First-principles data

ωB97M-V/SMD//B3LYP-D4 predicts that the scission by HF(aq) with HCl(aq) of the Si–N bond in the Si(NHSiH3)2(OH)-NHSiH3 cluster model of SiN_x (3 more waters included explicitly, 1 mol dm⁻³ etchant with its components already associated, proceeds associatively) (remark: this method missed its lab check) has an INT2 (adduct) electronic energy relative to infinitely separated reactants of -103.6 kJ mol⁻¹ and an electronic energy ΔE of the third reaction intermediate (adduct) measured from the separated reactants of -123.5 kJ mol⁻¹.